Simulation summary

## Al-site W at the [1-10] symmetric tilt Σ3 (112) grain boundary in CsCl-type RuAl, one segregated atom for every 0.87 nm² of boundary
PBEsol results
remark: not checked against measurements
segregation energy from a substitutional site in bulk RuAl (negative if bound) (most stable site): -0.37 eV

## Cl replacing Al at the coincidence heterointerface of RuAl(110) and the Ti-terminated (111) face of TiN, interfacial solute density of one atom per 1.64 nm², 13:21 surface cells in coincidence at 11.3°, TiN side strained by 1.7% and -1.2%
PBEsol results
remark: not checked against measurements; an idealized interface, with no sites tried inside the TiN
segregation energy from a substitutional site in bulk RuAl (negative if bound) (most stable site): -1.46 eV

## Al substituting for Ru at the metastable form of the coincidence interface of RuAl(110) with O-terminated α-quartz SiO2(0001), antisite at an Ru site, 2.6 Å from the interface plane, 1.26 nm² of interface per antisite, matching 10:6 surface unit cells, rotated 0°, SiO2 at 1.1% and -1% strain
r²SCAN results
remark: not checked against measurements; an idealized interface, with no sites tried inside the SiO2; the partner has distorted; the clean interface may be only metastable; may not be fully relaxed; the host has moments that may be an artifact; the interface was relaxed in a higher electronic state
segregation energy from a substitutional site in bulk RuAl (negative if bound): -2.06 eV